Calculated properties

crystal	space group	case	theory	strain component in the direction normal to (11-20) [%]
Y2ScInN4	R3m, No. 160	under biaxial strain of -2.4% in the (11-20) plane	PBEsol	1.547